Calculations on near-interfacial V_O in an amorphous HfO2/InGaZnO4 bilayer, both layers amorphous (2.0 Å into the amorphous InGaZnO4 from interface 2, total charge +2, reaction: H in the O vacancy + H on a nearby anion → the vacancy + H2) with HISS (remark: one path at one site in one model; an end point may not be fully relaxed; may include a change elsewhere in the stack; the path dips below its start; not checked against measurements) yield an energy difference between final and initial states, E_f − Ei of 0.24 eV.
With r2SCAN meta-GGA, we obtain for a regular Si-N bond near the interface of Si2N2O on Si(001) (2.2 Å into the amorphous Si2N2O from interface 1, total charge 0, reaction: Si-N + HF → Si-F + H-N) (remark: one path at one site in one model; the bonds that change differ from those named; may include a change elsewhere in the stack; not checked against measurements) an energy difference between final and initial states, E_f − Ei of -1.83 eV.
Calculations on a Si3≡Si• dangling bond near the Al2O3/Si(001) interface (0.9 Å into the Si from interface 1, the upper (001) face of Si against Al2O3, total charge 0, reaction: Si-H + H′2 → Si-H′ + HH′) with RPBE (remark: one path at one site in one model; the same calculation in HSE06 missed its lab check) yield an energy difference between final and initial states, E_f − Ei of 0.00 eV.
Calculations on near-interfacial V_O in an amorphous Al2O3/InGa3Zn2O8 bilayer, both layers amorphous (6.7 Å into the amorphous InGa3Zn2O8 from interface 2, total charge +1, reaction: H in the O vacancy → the vacancy + H on a nearby anion) with r2SCAN meta-GGA (remark: one path at one site in one model; an end point may not be fully relaxed; the path dips below its end; the products have a lower arrangement; not checked against measurements) yield an energy difference between final and initial states, E_f − Ei of -0.29 eV.